DFT results

Formula & Symmetry & System & Functional & Remark & Three-axis average of the transverse orbital MR at a field-mean free path product of 100 T nm [%] & Three-axis average of the transverse orbital MR at a field-mean free path product of 1000 T nm [%] & Ordinary (orbital) longitudinal magnetoresistance averaged over three axes at a field–mean-free-path product of 100 T nm [%] & Ordinary (orbital) longitudinal magnetoresistance averaged over three axes at a field–mean-free-path product of 1000 T nm [%] \\
\hline
Y3Ir & Pnma & r2SCAN structure, axes c < a < b & HSE06 + Boltzmann transport with a constant mean free path & not checked against measurements & 4.8 & 110 & 2.0 & 32 \\
AgMgY & P$\bar{6}$2m & r2SCAN lattice parameters and atomic positions & LAK + Boltzmann transport with a constant mean free path & not checked against measurements & 2.1 & 46 & 1.2 & 20 \\
CuNi$_{2}$Sb & Fm$\bar{3}$m & r2SCAN lattice parameters and atomic positions & HSE06 + Boltzmann transport with a constant mean free path & not checked against measurements; the lattice has imaginary phonons at 295 K in one or more functionals & 0.41 & 13 & 0.15 & 6.6 \\
CsCl-type CaTl & Pm$\bar{3}$m & r2SCAN lattice parameters and atomic positions & HSE06 + Boltzmann transport with a constant mean free path & not checked against measurements & 1.6 & 30 & 0.38 & 5.1 \\
SrHgSn & P63mc & r2SCAN structure & r2SCAN with spin–orbit coupling + Boltzmann transport with a constant mean free path & not checked against measurements; its Fermi surface is small, so slight doping could change this greatly & 6.6 & 210 & 2.2 & 28 \\
GaPPd$_{5}$ & P4/mmm & r2SCAN lattice parameters and atomic positions & LAK + Boltzmann transport with a constant mean free path & not checked against measurements; the lattice has imaginary phonons at 295 K in one or more functionals & 0.86 & 35 & 0.23 & 8.6 \\
Al$_{12}$W & Im$\bar{3}$ & r2SCAN lattice parameters and atomic positions & HSE06 + Boltzmann transport with a constant mean free path & not checked against measurements & 4.4 & 100 & 2.7 & 44 \\
Rh$_{2}$Si$_{3}$Y$_{3}$ & Cmcm & r2SCAN-relaxed structure, a < b < c & PBEsol + Boltzmann transport with a constant mean free path & not checked against measurements & 2.0 & 47 & 0.79 & 11 \\